DFT results

Crystal; Space group; System; Functional; Remark; Result; experiment
Sr2ZrTiO6; No. 12; neutral Zr vacancy (VZr), 40-atom supercell, referenced to the pure elements; GGA-PBEsol; -; formation energy 15.9 eV; -
Zr4SnC2Sb; No. 187; neutral interstitial H (H_i), 32-atom supercell, referenced to the pure elements; BEEF-vdW; -; formation energy 0.5 eV; -
(010) MgZn2Te3 surface; No. 9; film 13.2 angstroms in thickness; HSE06 hybrid DFT; -; calculated band gap 2.8 eV; -
Ti4VPd3; No. 123; -; r2SCAN meta-GGA; -; density of states within about 0.2 eV of the Fermi level 1.057 states/eV per atom; -
Ti3Ir; Fm-3m; -; PET-OMAD-S (machine-learned potential); -; "longitudinal speed of sound in a polycrystal 4.793 km/s; transverse speed of sound in a polycrystal 2.032 km/s; elastic Debye temperature 277.3 K"; Ti3Ir (A15, Pm-3n): Debye temperature = 238 K
Zr3IrGa5; P-62m; (10-10) surface, 23.0 Å film; r2SCAN+SOC; -; work function 3.6 eV; -
PtNi5Al6; No. 47; neutral Ni vacancy (VNi) (site 1 of 3), 24-atom host supercell; HSE06 hybrid DFT; -; density of states within about 0.4 eV of the Fermi level 0.299 states/eV per atom; -
In2GaSb3; No. 4; neutral Sb-on-Ga antisite defect (SbGa), 24-atom host supercell; PBEsol+D3; -; calculated gap between filled and empty levels 0.000 eV; -
(110) MgNbOsGa surface; No. 216; film 6.6 angstroms in thickness; MS1; -; calculated band gap 0.0 eV; -
Cd2HgS3; No. 8; -; HSE06 hybrid DFT; -; "calculated widest gap near the Fermi level 1.452 eV; calculated gap between filled and empty levels 1.452 eV"; -
Rb2CaNiF6; Fm-3m; -; LDA+U; -; largest spin moment on one atom 1.847 μB; -
ordered Bi2S0.5Te2.5; No. 1; Sn incorporated on the Bi sublattice (SnBi) (site 4 of 4), 1 in every 12 substituted; MACE-MPA-0+D3(BJ) (machine-learned potential); -; substitution energy -0.1 eV; -
BiSeO3Cl; No. 19; Te incorporated on the Se sublattice (TeSe), 1 in every 4 substituted; HSE06 hybrid DFT; doubtful: two programs disagree under PBEsol; substitution energy -0.5 eV; -
Sr4Mg3Ag; P4/mmm; (110) surface, 11.4 Å film; DFT-LDA; -; work function 1.7 eV; -
ReSTe; No. 2; two-dimensional crystal, 1 layer thick; HSE06+D3; -; cleavage energy 0.3 J/m²; -
Ni5Ge; C2/m; (100) surface, 14.7 Å film; GGA-PBEsol; -; surface energy 2.5 J/m²; -
Sc3ZrSb2; P-4m2; neutral Zr-on-Sb antisite, 24-atom cell, from the pure elements; GGA-PBEsol; -; formation energy 3.9 eV; -
Ba3MnSb2O9; No. 164; Sn incorporated on the Sb sublattice (SnSb), 1 in every 4 substituted; SCAN+rVV10; -; "density of states within about 0.4 eV of the Fermi level 0.105 states/eV per atom; spin polarisation near the Fermi level 89.75 %; net spin moment of the cell 8.954 μB; largest spin moment on one atom 4.279 μB"; -
(110) NaBi3O4Br2 surface; No. 38; film 3.9 angstroms in thickness; HSE06 hybrid DFT; -; "mean distance to the nearest neighbour 2.255 Å; distance between the film's outermost nuclei 3.205 Å; shortest distance between two atoms 2.037 Å"; -
SiN2; Pa-3; V substituting for Si, 1 in 16; HSE06 hybrid DFT; -; "calculated gap between filled and empty levels 2.285 eV; net spin moment of the cell 1 μB; largest spin moment on one atom 1.009 μB"; -
CsMg2Zn2As3; No. 47; neutral As self-interstitial (As_i), 32-atom host supercell; GGA-PBEsol; doubtful; "net spin moment of the cell 0.333 μB; largest spin moment on one atom 0.061 μB"; -
MgTi4S8; No. 166; Se incorporated on the S sublattice (SeS) (4-fold site), 3.12% Se substitution; r2SCAN meta-GGA; -; "lattice constant a 6.855 Å; lattice constant c 18.54 Å; mean distance from the doped site to its 4 nearest neighbours 2.585 Å; change in volume per atom 0.560 %"; -
BaMnP2O7; No. 2; -; r2SCAN meta-GGA; -; largest spin moment on one atom 4.341 μB; -
(010) KAuSe surface; No. 63; film 4.1 angstroms in thickness; WC; -; electron affinity 1.8 eV; -
(10-10) YScSb2 surface; No. 164; film 14.5 angstroms in thickness; r2SCAN+SOC; doubtful: it includes the strain energy of another functional's geometry; surface energy 0.9 J/m²; -
NbCuSe2; P63mc; neutral Nb vacancy, 32-atom cell; optB88-vdW; -; density of states within about 0.4 eV of the Fermi level 0.288 states/eV per atom; -
TiAl2; No. 194; vanadium incorporated on the Ti sublattice, 1 in every 12 substituted; HSE12s; -; density of states within about 0.4 eV of the Fermi level 0.281 states/eV per atom; -
Cs2TeCl4I2; I4/mmm; neutral I-on-Te antisite, 36-atom cell, from the pure elements; r2SCAN+rVV10; doubtful: it includes the strain energy of another functional's geometry; formation energy 2.5 eV; -
ε-In2S3; -; As incorporated on the S sublattice (AsS), 1 in every 18 substituted; DFT-LDA; doubtful: the moment doesn't fit the electron count, so bands are partly filled on this k-mesh; "net spin moment of the cell 1.125 μB; largest spin moment on one atom 0.606 μB"; -
Ta2Ti5WMo4; No. 139; -; GGA-PBEsol; -; formation energy -0.1 eV per atom; -
CeSn3S8; Pm-3m; -; GGA-PBEsol; -; formation energy -0.4 eV per atom; -
ZrBrCl; No. 11; two-dimensional crystal, 1 layer thick; HSE03; -; ionization energy 4.8 eV; -